Calculated properties

compound; symmetry; system; functional; result
Cu2RhSc; P4/mmm; -; HSE06; mean density of states in a window of roughly ±0.4 eV centred on EF 0.164 states/eV per atom
NiZnYGe2; I-4m2; La(Y) center, substituted fraction x = 1/5; r²SCAN; mean density of states in a window of roughly ±0.4 eV centred on EF 0.251 states/eV per atom
WTi3Si8; C222; Al(Si) center (next to 9 Si, 4 Ti and 1 W), substituted fraction x = 1/16; PBEsol; mean density of states in a window of roughly ±0.4 eV centred on EF 0.314 states/eV per atom
Rh3SmC; R-3m; Hf(Sm) center, substituted fraction x = 1/7; r²SCAN; "mean density of states in a window of roughly ±0.4 eV centred on EF 0.653 states/eV per atom; spin polarisation in the vicinity of the Fermi level 56.45 %; M_tot per cell 31.53 Bohr magnetons; largest local magnetic moment (spin contribution) 5.109 Bohr magnetons"
Ti5Zr2N7; I4/mmm; W(Ti) center (site 3 of 3), W doping level: 20%; v2-sregTM; mean density of states in a window of roughly ±0.4 eV centred on EF 0.453 states/eV per atom
Sr4Pd4Au4As4Bi3Sb; I4mm; -; PBEsol; "mean density of states in a window of roughly ±0.4 eV centred on EF 0.413 states/eV per atom; energy relative to the composition-weighted average of SrPdAuAsSb and SrPdAuAsBi in their P4/nmm forms -2.484 meV atom⁻¹"
Ga3Ni2Ca3; P-1; neutral Ga(Ni) center, 32 atoms/cell; HSE06; mean density of states in a window of roughly ±0.4 eV centred on EF 0.410 states/eV per atom
NiCuZr4; I422; -; LDA; mean density of states in a window of roughly ±0.4 eV centred on EF 1.091 states/eV per atom